First-principles data

intermetallic CuAgPdSn (Pm, #6), superlattice period 1 + 1 / LDA / calculated energy band gap: 0.00 eV